According to rev-vdW-DF2//r²SCAN+rVV10, the β-Si3N4(0001) surface with OH and NH densities of 6.0 and 6.0 per nm², after 0.7 HF per nm² were adsorbed (1.50 nm² surface cell) (remark: the starting surface has a lower form) has a shift of the vacuum level from the unmodified surface (against the potential deep in the slab) of -0.65 eV.
According to rev-vdW-DF2//r²SCAN+rVV10, 4H-SiC(11-20) with 14.9 HCl nm⁻² adsorbed on the initially clean surface (1.07 nm² surface cell) (remark: a rebuilt layer, which a real surface needn't reach; r2SCAN+rVV10 missed its lab check on level shifts) has a shift of the vacuum level from the unmodified surface (against the potential deep in the slab) of 0.79 eV.
According to r²SCAN+rVV10, initially clean amorphous HfO2 after adsorption of 15.1 HF/nm² (1.20 nm² surface cell) (remark: a rebuilt layer, which a real surface needn't reach; one patch of a glass that a learned potential made) has a shift of the vacuum level from the unmodified surface (against the potential deep in the slab) of 0.12 eV.
At the r²SCAN+rVV10 level, OH-covered bixbyite-type Y2O3(111) with 3.1 nm⁻² bridge-bonded OH, after one-for-one Br-for-OH exchange of 1.0 OH nm⁻² (1.94 nm² surface cell) shows a shift of the vacuum level from the unmodified surface (against the potential deep in the slab) of 0.78 eV.
At the RPBE//r²SCAN+rVV10 level, HBr-covered MgO(100) (11.4 HBr/nm², initially bare) (1.41 nm² surface cell) (remark: a rebuilt layer, which a real surface needn't reach) shows a shift of the vacuum level from the unmodified surface (against the potential deep in the slab) of 3.04 eV.
At the r²SCAN+rVV10 level, initially bare hexagonal La2O3(0001), after replacing 0.8 O per nm² by 2 Cl each (1.20 nm² cell) shows a shift of the vacuum level from the unmodified surface (against the potential deep in the slab) of 0.66 eV.
According to HSE06//r²SCAN+rVV10, H-saturated Ge(111) (one H bonded to each top Ge atom) after 2.4 HCl per nm² have been adsorbed (1.25 nm² surface cell) (remark: a rebuilt layer, which a real surface needn't reach; r2SCAN+rVV10 missed its lab check on level shifts) has a shift of the vacuum level from the unmodified surface (against the potential deep in the slab) of 0.78 eV.
At the RPBE//r²SCAN+rVV10 level, initially clean m-WO3(001) with an adsorbed HF density of 3.7 × 10¹⁴ cm⁻² (1.08 nm² surface cell) shows a shift of the vacuum level from the unmodified surface (against the potential deep in the slab) of 0.09 eV.
At the RPBE//r²SCAN+rVV10 level, 1.6 Cl atoms nm⁻² on initially bare Si0.5Ge0.5(100) with p(2×2) buckled dimers (1.23 nm² surface cell) (remark: one random arrangement of the alloy; r2SCAN+rVV10 missed its lab check on level shifts) shows a shift of the vacuum level from the unmodified surface (against the potential deep in the slab) of 0.36 eV.
According to HSE06//r²SCAN+rVV10, a rearranged form of fluorinated α-Al2O3(1-102), with terminal F and bridging F, after replacing 4.9 O per nm² by 2 F each (1.22 nm² cell) (remark: a rebuilt layer, which a real surface needn't reach) has a shift of the vacuum level from the unmodified surface (against the potential deep in the slab) of 0.96 eV.
According to r²SCAN+rVV10, GaN(10-10), bare before modification, with each of 1.0 N per nm² replaced by 3 F (0.99 nm² surface cell) has a shift of the vacuum level from the unmodified surface (against the potential deep in the slab) of 1.27 eV.
According to HSE06//r²SCAN+rVV10, the (0001) surface of AlN with an F : top-Al ratio of 3 : 4, loaded with 1.0 HF/nm² (1.00 nm² surface cell) (remark: a rebuilt layer, which a real surface needn't reach; the polar slab has an unscreened field) has a shift of the vacuum level from the unmodified surface (against the potential deep in the slab) of 0.60 eV.
According to RPBE//r²SCAN+rVV10, a rearranged form of amorphous SiO2 with OH, after adsorbing 2.8 HF per nm² (1.45 nm² cell) (remark: a rebuilt layer, which a real surface needn't reach; one patch of a glass that a learned potential made) has a shift of the vacuum level from the unmodified surface (against the potential deep in the slab) of 0.47 eV.
According to r²SCAN+rVV10, initially unpassivated silicon (111), 2×2 adatom model with rest atoms, after adsorbing 1.3 iodine atoms per nm² (1.53 nm² surface cell) (remark: a rebuilt layer, which a real surface needn't reach; this method missed its lab check on level shifts) has a shift of the vacuum level from the unmodified surface (against the potential deep in the slab) of 0.09 eV.
According to HSE06//r²SCAN+rVV10, HF/SnO2(110) (rutile, 7.0 molecules nm⁻² adsorbed on the clean surface) (1.29 nm² surface cell) (remark: sensitive to the slab's thickness) has a shift of the vacuum level from the unmodified surface (against the potential deep in the slab) of 0.48 eV.
According to HSE06//r²SCAN+rVV10, a rearranged form of bare monoclinic ZrO2(001), after replacing 2.8 O per nm² by 2 F each (1.07 nm² cell) has a shift of the vacuum level from the unmodified surface (against the potential deep in the slab) of 0.03 eV.